First-principles data

[DFT (PBEsol)] pseudomorphic Zr on bare TiN(100) (remark: the same calculation in r2SCAN+rVV10 missed its lab check on wetting): energy change per atom on transferring metal from its unstrained bulk to monolayer 1 (negative when it wets) = -0.07 eV, energy per atom to add ML 2, referenced to strain-free bulk metal = 0.08 eV, energy per atom to add ML 3, referenced to strain-free bulk metal = 0.00 eV, Δγ = (EML/sub − E_sub − N E_bulk)/A = -0.13 J m-2, binding energy per atom of the first monolayer relative to free atoms (positive = bound) = 6.86 eV
[RPBE] Rh(111) substrate with a pseudomorphic W coating (remark: the same calculation in r2SCAN+rVV10 missed its lab check on wetting): energy change per atom on transferring metal from its unstrained bulk to monolayer 1 (negative when it wets) = 0.39 eV, energy per atom to add ML 2, referenced to strain-free bulk metal = 0.38 eV, energy per atom to add ML 3, referenced to strain-free bulk metal = 0.48 eV, Δγ = (EML/sub − E_sub − N E_bulk)/A = 0.98 J m-2, binding energy per atom of the first monolayer relative to free atoms (positive = bound) = 7.26 eV, burial energy per atom of the first monolayer, below the substrate's top layer = -0.97 eV
[rev-vdW-DF2] pseudomorphic Pd on Ta(110) (remark: the same calculation in r2SCAN+rVV10 missed its lab check on wetting): energy change per atom on transferring metal from its unstrained bulk to monolayer 1 (negative when it wets) = -1.10 eV, energy per atom to add ML 2, referenced to strain-free bulk metal = 0.28 eV, energy per atom to add ML 3, referenced to strain-free bulk metal = 0.16 eV, Δγ = (EML/sub − E_sub − N E_bulk)/A = -2.29 J m-2, binding energy per atom of the first monolayer relative to free atoms (positive = bound) = 5.13 eV, burial energy per atom of the first monolayer, below the substrate's top layer = 0.92 eV
[RPBE] Pd(111) substrate with a pseudomorphic Fe coating (remark: the same calculation in r2SCAN+rVV10 missed its lab check on wetting; the slab's magnetism may be an artefact): energy change per atom on transferring metal from its unstrained bulk to monolayer 1 (negative when it wets) = 0.35 eV, energy per atom to add ML 2, referenced to strain-free bulk metal = 0.11 eV, energy per atom to add ML 3, referenced to strain-free bulk metal = 0.19 eV, Δγ = (EML/sub − E_sub − N E_bulk)/A = 0.82 J m-2, binding energy per atom of the first monolayer relative to free atoms (positive = bound) = 3.92 eV, burial energy per atom of the first monolayer, below the substrate's top layer = -0.75 eV
[r2SCAN+rVV10] Ir(100) substrate with a pseudomorphic Ta coating (remark: this method missed its lab check on wetting): energy change per atom on transferring metal from its unstrained bulk to monolayer 1 (negative when it wets) = -0.46 eV, energy per atom to add ML 2, referenced to strain-free bulk metal = -0.14 eV, energy per atom to add ML 3, referenced to strain-free bulk metal = 0.22 eV, Δγ = (EML/sub − E_sub − N E_bulk)/A = -1.00 J m-2, binding energy per atom of the first monolayer relative to free atoms (positive = bound) = 8.77 eV, burial energy per atom of the first monolayer, below the substrate's top layer = -0.99 eV
[r2SCAN+rVV10] Fe(100) substrate with a pseudomorphic Os coating (remark: this method missed its lab check on wetting): energy change per atom on transferring metal from its unstrained bulk to monolayer 1 (negative when it wets) = 0.89 eV, energy per atom to add ML 2, referenced to strain-free bulk metal = 0.34 eV, energy per atom to add ML 3, referenced to strain-free bulk metal = 0.48 eV, Δγ = (EML/sub − E_sub − N E_bulk)/A = 1.74 J m-2, binding energy per atom of the first monolayer relative to free atoms (positive = bound) = 7.68 eV, burial energy per atom of the first monolayer, below the substrate's top layer = -0.45 eV
[rev-vdW-DF2] Zn(0001) substrate with a pseudomorphic Al coating (remark: the same calculation in r2SCAN+rVV10 missed its lab check on wetting): energy change per atom on transferring metal from its unstrained bulk to monolayer 1 (negative when it wets) = 0.28 eV, energy per atom to add ML 2, referenced to strain-free bulk metal = 0.14 eV, energy per atom to add ML 3, referenced to strain-free bulk metal = 0.13 eV, Δγ = (EML/sub − E_sub − N E_bulk)/A = 0.75 J m-2, binding energy per atom of the first monolayer relative to free atoms (positive = bound) = 3.07 eV, burial energy per atom of the first monolayer, below the substrate's top layer = -0.07 eV
[RPBE] Nb(100) substrate with a pseudomorphic Pd coating (remark: the same calculation in r2SCAN+rVV10 missed its lab check on wetting; this method wrongly makes the bulk metal magnetic): energy change per atom on transferring metal from its unstrained bulk to monolayer 1 (negative when it wets) = -1.27 eV, energy per atom to add ML 2, referenced to strain-free bulk metal = -0.22 eV, energy per atom to add ML 3, referenced to strain-free bulk metal = 0.16 eV, Δγ = (EML/sub − E_sub − N E_bulk)/A = -1.84 J m-2
[rev-vdW-DF2] pseudomorphic Mg on Ta(100) (remark: the same calculation in r2SCAN+rVV10 missed its lab check on wetting): energy change per atom on transferring metal from its unstrained bulk to monolayer 1 (negative when it wets) = -0.76 eV, energy per atom to add ML 2, referenced to strain-free bulk metal = 0.00 eV, energy per atom to add ML 3, referenced to strain-free bulk metal = 0.00 eV, Δγ = (EML/sub − E_sub − N E_bulk)/A = -1.12 J m-2, binding energy per atom of the first monolayer relative to free atoms (positive = bound) = 2.13 eV, burial energy per atom of the first monolayer, below the substrate's top layer = 2.56 eV
[rev-vdW-DF2] pseudomorphic Ni on Al(100) (remark: the same calculation in r2SCAN+rVV10 missed its lab check on wetting): energy change per atom on transferring metal from its unstrained bulk to monolayer 1 (negative when it wets) = -0.16 eV, energy per atom to add ML 2, referenced to strain-free bulk metal = 0.42 eV, energy per atom to add ML 3, referenced to strain-free bulk metal = 0.01 eV, Δγ = (EML/sub − E_sub − N E_bulk)/A = -0.31 J m-2, burial energy per atom of the first monolayer, below the substrate's top layer = -0.91 eV
[DFT (PBEsol)] pseudomorphic Au on Al(111) (remark: the same calculation in r2SCAN+rVV10 missed its lab check on wetting): energy change per atom on transferring metal from its unstrained bulk to monolayer 1 (negative when it wets) = -0.36 eV, energy per atom to add ML 2, referenced to strain-free bulk metal = -0.01 eV, energy per atom to add ML 3, referenced to strain-free bulk metal = 0.06 eV, Δγ = (EML/sub − E_sub − N E_bulk)/A = -0.83 J m-2, binding energy per atom of the first monolayer relative to free atoms (positive = bound) = 4.09 eV, burial energy per atom of the first monolayer, below the substrate's top layer = -0.04 eV
[rev-vdW-DF2] osmium film strained to the in-plane lattice constant of bare, tungsten-terminated WC(0001) (remark: the same calculation in r2SCAN+rVV10 missed its lab check on wetting): energy change per atom on transferring metal from its unstrained bulk to monolayer 1 (negative when it wets) = -0.14 eV, energy per atom to add ML 2, referenced to strain-free bulk metal = 0.52 eV, energy per atom to add ML 3, referenced to strain-free bulk metal = 0.11 eV, Δγ = (EML/sub − E_sub − N E_bulk)/A = -0.32 J m-2, binding energy per atom of the first monolayer relative to free atoms (positive = bound) = 8.86 eV